Formula & Space group & Method & Result \\
\hline
ordered TlI₀.₅Cl₀.₅ & R3m, No. 160 & r²SCAN+SOC & valence-band spin splitting 0.00 meV; SOC-induced conduction-band spin splitting 230 meV; k-linear conduction-band spin-splitting coefficient 1.4 eV Å \\
RbFe₂SnBr₈ & P1, No. 1 & r²SCAN+U+rVV10 & electron mass parallel to the b-axis 7.9 m₀ \\